Simulation summary

crystal & symmetry & method & remark & calculated band gap E$_g$ [eV] \\
\hline
FeGaLa$_2$O$_6$ & R$\bar{3}$, No. 148 & r²SCAN & not the ground state & 1.41 \\